Ti2NbCN2 (space group I4/mmm), neutral C vacancy, 30-atom cell
functional: DFT-r2SCAN
electronic DOS in a window of about ±0.4 eV centered on the Fermi energy: 0.394 states/eV per atom

cubic MgPtAgGa (space group F-43m), indium substituting for magnesium, sublattice concentration 1/8
functional: TM
electronic DOS in a window of about ±0.4 eV centered on the Fermi energy: 0.324 states/eV per atom